DFT results

Q: What does rev-vdW-DF2 give for gaseous GaC12H26NO3 in the saturated vapor over solid Ga2(C11H23NO3)2(Me)2 (C11H23NO3 has SMILES COCCN(CC(C)(C)[O-])CC(C)(C)[O-]) (molecular solid of P-1 symmetry, primitive cell containing 1 formula unit, packing assumed from the corresponding aluminum compound) (remark: this method missed its lab check on differences between like compounds; melting and decomposition are ignored; this method overstates metal-organics' vapor pressures, on average over tenfold; this functional's sublimation energies depend on the pseudopotentials)?
A: The mole fraction (at the temperature where the vapor pressure is 1 Torr) is 0.79.

Q: What does rev-vdW-DF2 give for gaseous Ga2(C7H10F6NO2)2(Me)4 in the saturated vapor over solid Ga2(C7H10F6NO2)2(Me)4 (C7H10F6NO2 has SMILES COCCNCC([O-])(C(F)(F)F)C(F)(F)F) (hypothetical molecular crystal, P21/c, primitive cell containing 2 f.u., structure prototype: the In analog) (remark: this method missed its lab check on differences between like compounds; melting and decomposition are ignored; this method overstates metal-organics' vapor pressures, on average over tenfold; the molecule's bonds changed as the crystal relaxed, so its structure may be wrong; the molecule's bonding changes as it leaves the crystal; this functional's sublimation energies depend on the pseudopotentials)?
A: The mole fraction (at the temperature where the vapor pressure is 1 Torr) is 7.4e-09.

Q: What does rev-vdW-DF2 give for gaseous BiBr3 in the saturated vapor over solid BiBr3 (C2/m, layered, Z(primitive) = 2) (remark: this method missed its lab check on differences between like compounds; melting and decomposition are ignored; this functional's sublimation energies depend on the pseudopotentials)?
A: The mole fraction (at the temperature where the vapor pressure is 1 Torr) is 1.